DFT results

We ran optB88-vdW//rev-vdW-DF2 on the reaction CH3NH* → CH2NH* + H* on Si-terminated NbSi2(10-12) (remark: the same calculation in rev-vdW-DF2 missed its lab check) and found that its activation barrier relative to the adsorbed reactant is 1.45 eV.
We ran rev-vdW-DF2 on the elementary step CH3NC* + * → CH2NC* + H* on Mo(110) (remark: this method missed its lab check) and found that its activation barrier relative to the adsorbed reactant is 0.94 eV.
We ran optB88-vdW//rev-vdW-DF2 on the reaction Ni(CO)* → Ni* + CO* on Ni/Si-terminated NiSi(111) precovered with 13.0 Si per nm² (supercell area of 1.16 nm²) (remark: the same calculation in rev-vdW-DF2 missed its lab check on clean surfaces' barriers; only an estimate, as no saddle converged) and found that its activation barrier relative to the adsorbed reactant is 1.54 eV, its reverse E_a relative to isolated adsorbed products is 0.56 eV and its transition-state destabilization relative to the clean surface, both energies referenced to the gas (positive = less stable) is 0.93 eV.
We ran optB88-vdW//rev-vdW-DF2 on loss of one Br atom from adsorbed SiBrCH3 to the surface, forming SiCH3* and Br*, on Si-terminated TiSi2 (C54) (111) (remark: the same calculation in rev-vdW-DF2 missed its lab check) and found that its activation barrier relative to the adsorbed reactant is 0.39 eV.
We ran RPBE//rev-vdW-DF2 on the surface reaction cyclo[CCH(O)CHCHCHCH2](ads) → cyclo[CCH(O)CHCHCHCH](ads) + H(ads) on Rh(211) and found that its activation barrier relative to the adsorbed reactant is 0.87 eV.
We ran optB88-vdW//rev-vdW-DF2 on the reaction W(C2H4)F5* → WF5* + C2H4* on W(110) (remark: the same calculation in rev-vdW-DF2 missed its lab check; a bond is so stretched that an adsorbate may be little more than its pieces; the saddle is mainly another motion than the bond's breaking) and found that its activation barrier relative to the adsorbed reactant is 0.17 eV.
When the surface reaction cyclo[CH(CH2CH3)CH2CH2CH2CH2](ads) → cyclo[C(CH2CH3)CH2CH2CH2CH2](ads) + H(ads) on Ru(0001) is calculated with rev-vdW-DF2 (remark: this method missed its lab check), the activation barrier relative to the adsorbed reactant is 0.84 eV and the energy of the activated complex relative to the reactant in the gas phase is -0.01 eV.
We ran rev-vdW-DF2 on the reaction Ir(MeCp)(chd)* → Ir(cyclo[CH2CHCHCHCHCH])(MeCp)* + H* on Ir(111) precovered with 3.7 NH per nm² (1.61 nm² cell, chd: 1,3-cyclohexadiene) (remark: this method missed its lab check on clean surfaces' barriers; the barrier may be too high, as the path starts above the reactants' lowest state; the layer rearranges into a higher form than its reference, and a lower one may exist; the search may have missed a lower arrangement of the layer) and found that its activation barrier relative to the adsorbed reactant is 1.31 eV and its energy of the activated complex relative to the reactant in the gas phase is 0.37 eV.
When the splitting of surface-bound MoO(NH)Cl3 into surface-bound MoO(NH)Cl2 and one chlorine adatom on the (001) face of beta-Mo2N terminated by molybdenum and nitrogen is calculated with RPBE//rev-vdW-DF2, the activation barrier relative to the adsorbed reactant is 0.06 eV.
When bond scission in SiCl4* yielding SiCl3* + Cl* on hexagonal MoSi2(10-11) terminated by Si atoms is calculated with RPBE//rev-vdW-DF2 (remark: the reactant is unbound in this method, so this means little), the activation barrier relative to the adsorbed reactant is 1.10 eV.
When SiCl2CH3* dissociation to SiClCH3* + Cl* on Si-terminated IrSi(011) (cell axes ordered b < a < c) is calculated with r2SCAN+rVV10//rev-vdW-DF2 (remark: the same calculation in rev-vdW-DF2 missed its lab check), the activation barrier relative to the adsorbed reactant is 0.03 eV.
We ran r2SCAN+rVV10//rev-vdW-DF2 on the surface reaction CH3CO_ads → CH3C_ads + O_ads on CoSi2(110), Co/Si termination (remark: the same calculation in rev-vdW-DF2 missed its lab check) and found that its activation barrier relative to the adsorbed reactant is 0.64 eV.